DFT results

Cd4SSe2Te (R3m), +2% biaxial strain in the (10-10) plane by HISS => theoretical E_g 0.95 eV